DFT results

According to r²SCAN, Ir4RhV5 [P4/mmm, #123] has a density of states at the Fermi level of 0.88 per eV per atom.

At the r²SCAN level, Pt6SbV [P4/mmm, #123] shows a density of states at the Fermi level of 0.68 per eV per atom.

At the r²SCAN level, S5TlV3 [C2/m, #12] shows a density of states at the Fermi level of 0.16 per eV per atom.

According to r²SCAN, In9La11Rh4 [Cmmm, #65] has a density of states at the Fermi level of 0.70 per eV per atom.